{"compound": "polar orthorhombic (Pca21) ZrO2 with Gd on 6.25% of the cation sites, Ti on 3.12% of the cation sites and compensating vacancies on 1.56% of the O sites", "system": "stress-free, one quasi-random Zr29Gd2TiO63 cell", "method": "r2SCAN", "remark": "not checked against measurements; uncertain, as one strain is very soft", "B_VRH [GPa]": 175, "G_VRH [GPa]": 89}
{"compound": "HfO2 (polar orthorhombic, Pca2_1) co-doped with Y on 6.25% and Si on 3.12% of cation sites, with charge-compensating vacancies on 1.56% of the O sublattice", "system": "σ = 0, single SQS configuration, Hf29Y2SiO63", "method": "r2SCAN", "remark": "not checked against measurements", "B_VRH [GPa]": 203, "G_VRH [GPa]": 100}
{"compound": "polar orthorhombic (Pca21) HfO2 with N on 3.12% of the anion sites and F on 3.12% of the anion sites", "system": "fully relaxed Hf32O60N2F2 supercell", "method": "HSE06", "remark": "not checked against measurements", "B_VRH [GPa]": 222, "G_VRH [GPa]": 117}
{"compound": "polar o-ZrO2 with 12.5% of the cations replaced by Y and 3.12% of the O sites left vacant as compensation", "system": "σ = 0, single SQS configuration, Zr28Y4O62", "method": "HSE06", "remark": "not checked against measurements; a more distorted form of the stress-free polar phase is lower", "B_VRH [GPa]": 201, "G_VRH [GPa]": 91}
{"compound": "aluminum-substituted tetragonal ZrO2 (P42/nmc) with a cation doping level of 6.25%, a compensating vacancy concentration of 1.56% of O sites and sequential dopant filling of adjacent cation layers parallel to (010) of the ferroelectric phase", "system": "fully relaxed Zr30Al2O63 supercell", "method": "r2SCAN+rVV10", "remark": "not checked against measurements", "B_VRH [GPa]": 199, "G_VRH [GPa]": 73}
{"compound": "polar orthorhombic (Pca21) ZrO2 with Ta on 12.5% of the cation sites and compensating vacancies on 3.12% of the cation sites", "system": "stress-free, one quasi-random Zr27Ta4O64 cell", "method": "r2SCAN", "remark": "not checked against measurements", "B_VRH [GPa]": 187, "G_VRH [GPa]": 98}
{"compound": "polar orthorhombic (Pca21) HfO2 with V on 12.5% of the cation sites and compensating vacancies on 3.12% of the cation sites", "system": "stress-free, one quasi-random Hf27V4O64 cell", "method": "r2SCAN+rVV10", "remark": "not checked against measurements", "B_VRH [GPa]": 177, "G_VRH [GPa]": 85}
{"compound": "Nb/N co-substituted polar orthorhombic HfO2, Nb at 3.12% of the cation sublattice and N at 1.56% of the anion sublattice", "system": "σ = 0, single SQS configuration, Hf31NbO63N", "method": "HSE06", "remark": "not checked against measurements", "B_VRH [GPa]": 218, "G_VRH [GPa]": 118}
{"compound": "polar o-phase HfO2 (Pca2_1) doped with Al on 6.25% of cation sites, with 1.56% of the O sites vacant for charge compensation and a further 3.12% vacant uncompensated", "system": "σ = 0, single SQS configuration, Hf30Al2O61", "method": "PBEsol", "remark": "not checked against measurements", "B_VRH [GPa]": 211, "G_VRH [GPa]": 98}
{"compound": "Ga-doped m-Hf0.75Zr0.25O2 (P21/c), 6.25 cat% Ga, with 1.56% compensating O vacancies", "system": "σ = 0, single SQS configuration, Hf23Zr7Ga2O63", "method": "r2SCAN+rVV10", "remark": "not checked against measurements", "B_VRH [GPa]": 189, "G_VRH [GPa]": 93}
{"compound": "polar orthorhombic (Pca21) Hf0.5Zr0.5O2 with Lu on 18.8% of the cation sites and compensating vacancies on 4.69% of the O sites", "system": "stress-free, one quasi-random Hf13Zr13Lu6O61 cell", "method": "r2SCAN+rVV10", "remark": "not checked against measurements; the polar phase is strongly distorted", "B_VRH [GPa]": 213, "G_VRH [GPa]": 91}
{"compound": "FE-phase HfO2 (Pca21) with [Sr] = 6.25% of cation sites, compensating [V_O] = 3.12% of O sites and the dopants filling consecutive cation c-planes one by one", "system": "fully relaxed Hf30Sr2O62 supercell", "method": "r2SCAN+rVV10", "remark": "not checked against measurements", "B_VRH [GPa]": 202, "G_VRH [GPa]": 101}
{"compound": "Ta/N co-substituted polar orthorhombic Hf0.5Zr0.5O2, Ta at 6.25% of the cation sublattice and N at 3.12% of the anion sublattice", "system": "σ = 0, single SQS configuration, Hf15Zr15Ta2O62N2", "method": "LDA", "remark": "not checked against measurements", "B_VRH [GPa]": 235, "G_VRH [GPa]": 116}
{"compound": "t-phase ZrO2 (P42/nmc) with 6.25% Zn (cation-site basis) and 3.12% compensating O vacancies (O-site basis)", "system": "σ = 0, single SQS configuration, Zr30Zn2O62", "method": "r2SCAN+rVV10", "remark": "not checked against measurements", "B_VRH [GPa]": 174, "G_VRH [GPa]": 64}
{"compound": "polar orthorhombic ZrO2 (No. 29) with Y on 12.5% of cation sites, filling adjacent cation planes perpendicular to the b axis one after another, and compensating vacancies on 3.12% of O sites", "system": "fully relaxed Zr28Y4O62 supercell", "method": "HSE06", "remark": "not checked against measurements; the polar phase is strongly distorted", "B_VRH [GPa]": 198, "G_VRH [GPa]": 89}
{"compound": "polar orthorhombic (Pca21) HfO2 with Lu on 6.25% of the cation sites and Ta on 6.25% of the cation sites", "system": "stress-free, one quasi-random Hf28Lu2Ta2O64 cell", "method": "PBEsol", "remark": "not checked against measurements", "B_VRH [GPa]": 217, "G_VRH [GPa]": 111}